First-principles data

Calculations on rhombohedral Fe5Cu2Ni [R-3m] (on the lattice of Ru5Cu2Ni) with r2SCAN meta-GGA yield a net moment of 1.95 μB per atom.
With HSE12, we obtain for RuCoAg2Al6 [P3m1] a calculated band gap of 0.00 eV.